Simulation summary

r2SCAN+rVV10 gives initially bare Ru(0001), after adsorbing 11.9 N per nm² (0.76 nm² cell) (remark: a rebuilt layer, which a real surface needn't reach; from a provisional projection) a mean ICOHP of the intact Ru–Ru back bonds before modification, for surface Ru bonded to 1 N of the added atoms of -1.52 eV and a ⟨ICOHP⟩ of intact Ru–Ru backbonds, after modification, surface Ru with 1 added N of -1.36 eV.